Computed values

SrPb2TeSe2 (P-3m1) was studied in r2SCAN+rVV10, where its incompressibility equals 48 GPa.